DFT results

Calculations on β-SiB3(010) on a tetragonal Ba2CaWO6(112) substrate with r2SCAN+rVV10 yield a work of separation of 2.15 J/m², a shortest distance across of 1.67 Å and an interface dipole of 1.66 eV. Calculations on tetragonal CuGaS2(110) on an orthorhombic GeSe(001) substrate with r2SCAN+rVV10 yield a work of separation of 0.42 J/m², a shortest distance across of 2.40 Å and an interface dipole of 0.81 eV. Calculations on rhombohedral GeTe(11-20) on a C-type Gd2O3(110) substrate with r2SCAN+rVV10 yield a work of separation of 0.80 J/m², a shortest distance across of 1.85 Å and an interface dipole of 2.07 eV. Calculations on a film of Pd(111) on PtSi(011) with r2SCAN+rVV10 (remark: this method failed its lab check) yield a work of separation of 3.63 J/m², a work of adhesion (at most twice the metal's surface energy) of 3.63 J/m² and a contact angle of 23 degrees.